Computed values

B2AsSb (space group P-4m2), under biaxial strain of +1% in the (001) plane by WC → E_strained − E_unstrained 2.396 meV atom⁻¹, direction-averaged in-plane stress σip (positive for tension) 2.342 GPa
ZrCl, sheet, +0.8% biaxial strain in its plane by DFT-r2SCAN → E_strained − E_unstrained 1.003 meV atom⁻¹, average in-plane stress (tensile positive) 1.081 N/m
Bi2AlGa (space group P-4m2), +1% axial strain in the [001] direction by DFT-PBE → E_strained − E_unstrained 0.409 meV atom⁻¹, uniaxial stress σ (positive in tension) 0.358 GPa
InGa5N6 (space group Cm), +3% biaxial strain in the (001) plane by PET-OMAD-S (machine-learned potential) → E_strained − E_unstrained 19.19 meV atom⁻¹, direction-averaged in-plane stress σip (positive for tension) 8.256 GPa
Al4PAs2Sb (space group Pm), +2.4% strain along the [001] axis, no transverse cell relaxation by MACE-MPA-0 (machine-learned potential) → E_strained − E_unstrained 5.248 meV atom⁻¹, uniaxial stress σ (positive in tension) 2.859 GPa
FeCr3Si4 (space group R3), under biaxial strain of +3.6% in the (0001) plane by MACE-MPA-0 (machine-learned potential) → E_strained − E_unstrained 33.11 meV atom⁻¹, direction-averaged in-plane stress σip (positive for tension) 11.47 GPa
Fe3Pt6Ni2Ag (space group C2/m), +2.4% biaxial strain in the (010) plane, other dimensions held by SevenNet-0 (machine-learned potential) → E_strained − E_unstrained 21.18 meV atom⁻¹, direction-averaged in-plane stress σip (positive for tension) 9.493 GPa
Ga5PAs4 (space group I-4), under biaxial strain of -0.75% in the (001) plane by WC → E_strained − E_unstrained 0.956 meV atom⁻¹, direction-averaged in-plane stress σip (positive for tension) -0.902 GPa
ε-In2S3, under biaxial strain of +3% in the (11-20) plane by PET-OMat-S (machine-learned potential) → E_strained − E_unstrained 11.78 meV atom⁻¹, direction-averaged in-plane stress σip (positive for tension) 2.650 GPa
SnSi4Ge5 (space group Cm), +4.5% axial strain in the [001] direction by GFN1-xTB (tight binding) → E_strained − E_unstrained 15.91 meV atom⁻¹, uniaxial stress σ (positive in tension) 4.707 GPa
InAl3 (space group I4/mmm), under biaxial strain of -2% in the (001) plane by DFT-PBEsol (remark: doubtful: the k-mesh, or the interpolation on it, may be too coarse) → E_strained − E_unstrained 1.570 meV atom⁻¹, direction-averaged in-plane stress σip (positive for tension) -0.373 GPa
Ni3Co3Fe2 (space group Pmmm), -1.2% axial strain in the [100] direction by MEAM (force field) → E_strained − E_unstrained 0.937 meV atom⁻¹, uniaxial stress σ (positive in tension) -2.204 GPa
WZ AlAs, under biaxial strain of -1.5% in the (0001) plane by PBE+D2 → E_strained − E_unstrained 5.334 meV atom⁻¹, direction-averaged in-plane stress σip (positive for tension) -2.575 GPa
HgZnSeTe (space group R3m), -3% uniaxial strain along [0001] by Stillinger-Weber (force field) → E_strained − E_unstrained 5.392 meV atom⁻¹, uniaxial stress σ (positive in tension) -2.000 GPa
W3MoS8 (space group R3m), -2.25% (0001) biaxial strain, out-of-plane dimension fixed by SevenNet-l3i5+D3(BJ) (machine-learned potential) → E_strained − E_unstrained 17.04 meV atom⁻¹, direction-averaged in-plane stress σip (positive for tension) -7.436 GPa
layered LiCoO2 (space group R-3m), +1% uniaxial strain along [0001] by PET-OMAD-S (machine-learned potential) → E_strained − E_unstrained 0.522 meV atom⁻¹, uniaxial stress σ (positive in tension) 2.158 GPa